DFT results

Cu₂MnSiS₄ in Pmn2₁, orthorhombic, Te_S (site 2 of 3), 1 in 16 by DFT (r2SCAN) → energy of substitution 1.53 eV
MoNi2 in I4/mmm, (001) surface, 10.7 Å film by DFT (PBEsol) → E_vac − E_F 4.36 eV